Y2Pt5Cu5 [Pmmm] was studied in r²SCAN, where its ε″ (interband, 0.5 eV) equals 67, its ε″ (interband, 0.75 eV) equals 72, its ε″ (interband, 1 eV) equals 44, its ε″ (interband, 1.25 eV) equals 29, its ε″ (interband, 1.5 eV) equals 26 and its ε″ (interband, 2 eV) equals 17.